DFT results

PBEsol gives BaCaAu2Zn2 [P-3m1] a c33 of 53.14 GPa, a c44 of 13.06 GPa, a Poisson's ratio (Voigt–Reuss–Hill average) of 0.369, a longitudinal sound velocity v_l (polycrystalline) of 2.970 km s⁻¹, a polycrystalline transverse sound velocity of 1.352 km s⁻¹ and a θ_D^el of 158.0 K.
PBEsol predicts that Br6K2LaRb [R3, No. 146] has a c33 of 13.07 GPa, a c44 of 4.56 GPa, a Poisson's ratio (Voigt–Reuss–Hill average) of 0.365, a longitudinal sound velocity v_l (polycrystalline) of 2.314 km s⁻¹, a polycrystalline transverse sound velocity of 1.067 km s⁻¹ and a θ_D^el of 104.2 K.
PBEsol gives C5Si3TaTi [P3m1, No. 156] a c33 of 366.3 GPa, a c44 of 51.00 GPa, a Poisson's ratio (Voigt–Reuss–Hill average) of 0.309, a longitudinal sound velocity v_l (polycrystalline) of 7.714 km s⁻¹, a polycrystalline transverse sound velocity of 4.055 km s⁻¹ and a θ_D^el of 596.6 K.
PBEsol predicts that Ge2NiYZn [I-4m2, No. 119] has a c33 of 198.9 GPa, a c44 of 59.47 GPa, a Poisson's ratio (Voigt–Reuss–Hill average) of 0.286, a longitudinal sound velocity v_l (polycrystalline) of 5.107 km s⁻¹, a polycrystalline transverse sound velocity of 2.797 km s⁻¹ and a θ_D^el of 365.4 K.
PBEsol gives BIn4P5 [R3m, No. 160] a c33 of 159.3 GPa, a c44 of 30.22 GPa, a Poisson's ratio (Voigt–Reuss–Hill average) of 0.345, an empirical-model Hv of 3.803 GPa, a longitudinal sound velocity v_l (polycrystalline) of 4.815 km s⁻¹ and a polycrystalline transverse sound velocity of 2.344 km s⁻¹.
PBEsol predicts that BiCsF6Tl2 [R3, No. 146] has a c33 of 14.68 GPa, a c44 of 6.64 GPa, a Poisson's ratio (Voigt–Reuss–Hill average) of 0.375, a longitudinal sound velocity v_l (polycrystalline) of 2.008 km s⁻¹, a polycrystalline transverse sound velocity of 0.898 km s⁻¹ and a θ_D^el of 107.0 K.
PBEsol predicts that Li2O2Sr [I41/amd, No. 141] has a c33 of 178.1 GPa, a c44 of 40.17 GPa, a Poisson's ratio (Voigt–Reuss–Hill average) of 0.263, a longitudinal sound velocity v_l (polycrystalline) of 6.155 km s⁻¹, a polycrystalline transverse sound velocity of 3.491 km s⁻¹ and a θ_D^el of 486.1 K.
PBEsol gives AgCu3LuMg [R3m, No. 160] a c33 of 178.8 GPa, a c44 of 44.70 GPa, a Poisson's ratio (Voigt–Reuss–Hill average) of 0.301, a longitudinal sound velocity v_l (polycrystalline) of 4.435 km s⁻¹, a polycrystalline transverse sound velocity of 2.364 km s⁻¹ and a θ_D^el of 313.7 K.
PBEsol predicts that K2Ca2BiAs [P4mm] has a c33 of 33.05 GPa, a c44 of 6.43 GPa, a Poisson's ratio (Voigt–Reuss–Hill average) of 0.284, a longitudinal sound velocity v_l (polycrystalline) of 3.148 km s⁻¹, a polycrystalline transverse sound velocity of 1.729 km s⁻¹ and a θ_D^el of 173.8 K.
HSE06 gives Nb3P4V [P3m1, No. 156] a c33 of 297.4 GPa, a c44 of 165.3 GPa, a Poisson's ratio (Voigt–Reuss–Hill average) of 0.268, a longitudinal sound velocity v_l (polycrystalline) of 7.303 km s⁻¹, a polycrystalline transverse sound velocity of 4.110 km s⁻¹ and a θ_D^el of 549.3 K.
PBEsol predicts that C2Hf4SSi [P-6m2, No. 187] has a c33 of 333.0 GPa, a c44 of 153.1 GPa, a Poisson's ratio (Voigt–Reuss–Hill average) of 0.219, a longitudinal sound velocity v_l (polycrystalline) of 5.554 km s⁻¹, a polycrystalline transverse sound velocity of 3.330 km s⁻¹ and a θ_D^el of 446.5 K.
PBEsol predicts that BaAl2PtSi [I4mm] has a c33 of 141.9 GPa, a c44 of 51.23 GPa, a polarization-averaged intraband plasma energy of 4.382 eV, a basal-plane Drude plasma energy ħω_p of 4.779 eV, a Drude plasma frequency for light polarized along c of 3.452 eV and a ⟨ρλ⟩ (orientational average) of 15.28 10⁻¹⁶ Ω m².
HSE06 predicts that Mo3Ta4 [P6/mmm, No. 191] has a c33 of 364.9 GPa, a c44 of 46.43 GPa, a Poisson's ratio (Voigt–Reuss–Hill average) of 0.360, a longitudinal sound velocity v_l (polycrystalline) of 4.864 km s⁻¹, a polycrystalline transverse sound velocity of 2.276 km s⁻¹ and a θ_D^el of 294.6 K.
r2SCAN predicts that Ba2CdO6W [I4/m, No. 87] has a c33 of 214.9 GPa, a c44 of 32.67 GPa, a Poisson's ratio (Voigt–Reuss–Hill average) of 0.345, a longitudinal sound velocity v_l (polycrystalline) of 5.082 km s⁻¹, a polycrystalline transverse sound velocity of 2.470 km s⁻¹ and a θ_D^el of 337.3 K.
PBEsol gives Cu2HfP2 [P-3m1, No. 164] a c33 of 244.0 GPa, a c44 of 55.85 GPa, a Poisson's ratio (Voigt–Reuss–Hill average) of 0.305, a longitudinal sound velocity v_l (polycrystalline) of 5.376 km s⁻¹, a polycrystalline transverse sound velocity of 2.847 km s⁻¹ and a θ_D^el of 385.4 K.
HSE06 predicts that AsIn4P3 [R-3m, No. 166] has a c33 of 127.4 GPa, a c44 of 47.18 GPa, a Poisson's ratio (Voigt–Reuss–Hill average) of 0.291, a longitudinal sound velocity v_l (polycrystalline) of 4.690 km s⁻¹, a polycrystalline transverse sound velocity of 2.544 km s⁻¹ and a θ_D^el of 305.7 K.
PBEsol gives AgAl4Si [R-3m] a c33 of 136.8 GPa, a c44 of 31.65 GPa, a polarization-averaged intraband plasma energy of 6.010 eV, a basal-plane Drude plasma energy ħω_p of 6.859 eV, a Drude plasma frequency for light polarized along c of 3.777 eV and a ⟨ρλ⟩ (orientational average) of 14.07 10⁻¹⁶ Ω m².
PBEsol predicts that Ta3MoN2 [P3m1] has a c33 of 452.7 GPa, a c44 of 114.7 GPa, a polarization-averaged intraband plasma energy of 5.314 eV, a basal-plane Drude plasma energy ħω_p of 5.363 eV, a Drude plasma frequency for light polarized along c of 5.216 eV and a ⟨ρλ⟩ (orientational average) of 9.581 10⁻¹⁶ Ω m².
PBEsol gives Au2CdScSi2 [P-6m2, No. 187] a c33 of 144.2 GPa, a c44 of 50.80 GPa, a Poisson's ratio (Voigt–Reuss–Hill average) of 0.305, a longitudinal sound velocity v_l (polycrystalline) of 4.415 km s⁻¹, a polycrystalline transverse sound velocity of 2.337 km s⁻¹ and a θ_D^el of 299.1 K.
rVV10 gives ZrW3S7Se [P3m1] a c33 of 56.39 GPa, a c44 of 17.54 GPa and a Poisson's ratio (Voigt–Reuss–Hill average) of 0.219.
PBEsol gives SbTaTi [I4/mmm, No. 139] a c33 of 285.5 GPa, a c44 of 31.08 GPa and a Poisson's ratio (Voigt–Reuss–Hill average) of 0.378.
LDA gives MgO6SeSn [P312, No. 149] a c33 of 171.4 GPa, a c44 of 47.73 GPa, a Poisson's ratio (Voigt–Reuss–Hill average) of 0.290, a longitudinal sound velocity v_l (polycrystalline) of 6.377 km s⁻¹, a polycrystalline transverse sound velocity of 3.468 km s⁻¹ and a θ_D^el of 522.7 K.
PBE0 gives Cl4K2Se [I4/mmm, No. 139] a c33 of 21.09 GPa, a c44 of 4.41 GPa, a Poisson's ratio (Voigt–Reuss–Hill average) of 0.273, a longitudinal sound velocity v_l (polycrystalline) of 2.947 km s⁻¹, a polycrystalline transverse sound velocity of 1.647 km s⁻¹ and a θ_D^el of 173.3 K.
vdW-DF2 gives CoGeN2 [P63/mmc] a c33 of 356.3 GPa, a c44 of 80.87 GPa, a Poisson's ratio (Voigt–Reuss–Hill average) of 0.278, a longitudinal sound velocity v_l (polycrystalline) of 6.462 km s⁻¹, a polycrystalline transverse sound velocity of 3.582 km s⁻¹ and a θ_D^el of 527.6 K.